Simulation summary

formula; space group; case; functional; remark; result; experiment
TbNb2Al4; I4/mmm; -; r2SCAN meta-GGA; -; "ρ 5.79 g/cm^3; formation energy ΔEcp relative to the most competing phases 6 meV atom⁻¹; density of states at the Fermi level 0.48 per eV per atom"; -
LuGaO3; P6_3cm; -; r2SCAN meta-GGA; -; "ρ 8.23 g/cm^3; formation energy ΔEcp relative to the most competing phases 12 meV atom⁻¹; E_coh per atom 6.13 eV per atom"; LuGaO3 (phase not stated): density = 8.8 g/cm³
Ba2VN3; Cmce; neutral N vacancy, N-rich; r2SCAN meta-GGA; -; defect formation enthalpy ΔHf 3.25 eV; -
Nd3SbO7; Cmcm; (101) surface; r2SCAN meta-GGA; 4f levels left out; "E_vac − E_CBM (semilocal DFT) 2.49 eV; semilocal ionisation potential IP = E_vac − EV 6.13 eV"; -
BiScO4; P2/c; -; r2SCAN meta-GGA; -; magnetization M 0.00 μB per atom; -
chalcopyrite ZnGeP2; I-42d; -; r2SCAN+rVV10; -; minimum anti-site pair energy 1.07 eV; -
rocksalt cadmium sulfide; -; -; r2SCAN+rVV10; -; magnetization M 0.00 μB per atom; -
Sc2Ag2Zn15; R-3m; (0001) slab; RPBE; on the ScZn3 side of (0001), next to Sc and Zn; E_ads(dissociated CH4, adjacent fragments, RPBE) 0.55 eV; -